hcp Ag (hexagonal close-packed starting structure) was studied in LDA, where its density of states within about 0.2 eV of the Fermi energy equals 0.286 states/eV per atom and its average v_F equals 12.91 10⁵ m/s.
Within GGA-PBEsol, RuVO4 in Cmmm, orthorhombic is found to have a density of states within about 0.2 eV of the Fermi energy of 0.594 states/eV per atom.
LiTi3S6 in P-3m1, trigonal was studied in GFN1-xTB (tight binding) (remark: doubtful: it relaxed to a cell whose proportions differ from the given one's by over 8%), where its density of states within about 0.2 eV of the Fermi energy equals 1.155 states/eV per atom.
Within GGA-PBE, IrCoNiSi6 in I4mm, tetragonal (under 3 GPa) is found to have a density of states within about 0.2 eV of the Fermi energy of 0.282 states/eV per atom.
Within GGA-PBE, Hf2ZrWN4 in P3m1, trigonal (under 5 GPa) is found to have a density of states within about 0.2 eV of the Fermi energy of 0.385 states/eV per atom.
InBi in P63/mmc was studied in r²SCAN (remark: doubtful), where its density of states within about 0.2 eV of the Fermi energy equals 0.508 states/eV per atom.
Within GGA-PBE, GdTaP2Cl2 in R-3m, rhombohedral (remark: doubtful) is found to have a density of states within about 0.2 eV of the Fermi energy of 0.233 states/eV per atom and a spin polarisation of the electronic states near the Fermi level of 33.99 %.
Within GGA-PBEsol, B20 RhGe in P213, cubic (remark: doubtful) is found to have a density of states within about 0.2 eV of the Fermi energy of 0.213 states/eV per atom.